Simulation summary

We ran r2SCAN+rVV10 on Te7O6F30 (R-3) and found that its shear modulus μ is 12 GPa and its modulus of elasticity in tension is 29 GPa.
When Sc7SbS5 (Cmcm) is calculated with r2SCAN, the shear modulus μ is 50 GPa and the modulus of elasticity in tension is 128 GPa.
When ordered Hg0.5Zn0.5GeAs2 (I-4) is calculated with r2SCAN+rVV10, the shear modulus μ is 37 GPa and the modulus of elasticity in tension is 93 GPa.
We ran r2SCAN+rVV10 on Ag2PbZnTe3S (Cm) and found that its shear modulus μ is 12 GPa and its modulus of elasticity in tension is 32 GPa.
We ran r2SCAN on CsRb2SiF7 (P4/mbm) and found that its shear modulus μ is 16 GPa and its modulus of elasticity in tension is 40 GPa.
When TaMnRu2 (Fm-3m) is calculated with r2SCAN, the shear modulus μ is 106 GPa and the modulus of elasticity in tension is 277 GPa.
When BaCu2Ga (R-3m) is calculated with r2SCAN+rVV10, the shear modulus μ is 24 GPa and the modulus of elasticity in tension is 63 GPa.
We ran r2SCAN+rVV10 on Cu2CdGeTe4 (Pmn2_1) and found that its shear modulus μ is 22 GPa and its modulus of elasticity in tension is 59 GPa.
When ErLu2Fe9 (R-3m) is calculated with r2SCAN, the shear modulus μ is 59 GPa and the modulus of elasticity in tension is 152 GPa.
We ran r2SCAN on Sc3InO6 (R-3) and found that its shear modulus μ is 75.3 GPa and its modulus of elasticity in tension is 198 GPa.
We ran r2SCAN on ordered Zr0.75Ti0.25N (Cmmm) and found that its shear modulus μ is 161 GPa and its modulus of elasticity in tension is 401 GPa.
We ran r2SCAN on Na3AgS2 (Ibam) and found that its shear modulus μ is 15 GPa and its modulus of elasticity in tension is 39 GPa.